NH<sub>2</sub>-covered α-cristobalite SiO<sub>2</sub>(101) (coverage 4.9 nm⁻²), reaction N-H* + SiCl4 → N-SiCl3* + HCl (first ligand exchange), 1.63 nm² cell
functional: transition-state theory on RPBE//r2SCAN+rVV10
remark: r2SCAN+rVV10 missed its lab check on barriers; the surface is metastable, as it has a lower form
decadic logarithm of the rate of passage over the barrier (s⁻¹ per empty site) starting from gas at 1 Torr and 100 °C: -12.7
decadic logarithm of the rate of passage over the barrier (s⁻¹ per empty site) starting from gas at 1 Torr and 200 °C: -9.9
decadic logarithm of the rate of passage over the barrier (s⁻¹ per empty site) starting from gas at 1 Torr and 300 °C: -8.0
decadic logarithm of the rate of passage over the barrier (s⁻¹ per empty site) starting from gas at 1 Torr and 400 °C: -6.7

H-terminated Si(111) (one H per surface Si atom), etch step (*Si)3Si• + SF4(g) → (*Si)3SiF + SF3(g) (the dangling bond taking F from SF4), 1.15 nm² cell
functional: transition-state theory on HSE06-D3(BJ)//r2SCAN+rVV10 with a CCSD(T) cluster correction
remark: this method missed its lab check on barriers; semilocal DFT tends to lower or remove radicals' barriers
log base 10 of the number of barrier crossings per second per open site from the gas at 25 °C and 1 Torr: -5.0
log base 10 of the number of barrier crossings per second per open site from the gas at 250 °C and 1 Torr: -2.1
log base 10 of the number of barrier crossings per second per open site from the gas at 600 °C and 1 Torr: -0.4
common logarithm of the rate coefficient in s⁻¹ for crossing the barrier from the adsorbed state at 25 °C: 3.4
common logarithm of the rate coefficient in s⁻¹ for crossing the barrier from the adsorbed state at 250 °C: 7.5